Calculated properties

- Sb in a dilute Ag–Sb alloy at 415 °C and −1.4 GPa: our DFT code (LDA) (remark: positive pressure is hydrostatic tension) solute–vacancy exchange migration energy Em 0.556 eV, relaxation volume of the solute 7.70 Å3, activation energy for solute diffusion 1.71 eV, log10 of the solute diffusion coefficient in cm²/s -14.44
- Sb in a dilute Cu–Sb alloy at 400 °C and −0.5 GPa: VASP (PBE) (remark: positive pressure is hydrostatic tension) solute–vacancy exchange migration energy Em 0.444 eV, relaxation volume of the solute 12.3 Å3, attempt frequency ν0 3.14 THz, log10 of the solute diffusion coefficient in cm²/s -12.71